| Crystal | Space group | System | Method | Result |
|---|---|---|---|---|
| IrAg2F6 | #162 | Co-for-Ag substitution, 1 out of 6 | DFT-r2SCAN | lattice constant a 5.542 Å; lattice constant c 4.539 Å; mean distance from the doped site to its 6 nearest neighbours 2.079 Å; change in volume per atom -8.726 % |
| wurtzite ZnS | #186 | Be-for-Zn substitution, 1 out of 18 | DFT-HSE06 | lattice constant a 3.810 Å; lattice constant c 6.244 Å; mean distance from the doped site to its 4 nearest neighbours 2.158 Å; change in volume per atom -1.768 % |